DFT results

Task: estimate the PBE result for cadmium mercury sulfide (Cd$_2$HgS$_3$) in Imm2, #44 (under biaxial strain of -0.75% in the (001) plane).
Answer: energy relative to the unstrained cell 0.398 meV/atom and mean in-plane stress, positive in tension -0.316 GPa

Task: estimate the PBEsol result for Rb$_2$SBr$_3$I$_3$ in R3m, #160 (shear strain of +1.5% between the [0001] and [1$\bar{1}$00] directions).
Answer: hole mass (harmonic mean over directions) 0.812 m_e, energy relative to the unstrained cell 0.146 meV/atom and shear stress 0.092 GPa

Task: estimate the SevenNet-0 (machine-learned potential) result for magnesium lead tin sulfide (Mg$_2$PbSn$_2$S$_5$) in I4/mmm, #139.
Answer: volume 22.9 Å³/atom

Task: estimate the PBE+D3(BJ) result for niobium tungsten molybdenum sulfide (NbWMo$_2$S$_8$) in Pmm2, #25 (remark: doubtful).
Answer: density of states within about 0.4 eV of the Fermi level 0.240 states/eV per atom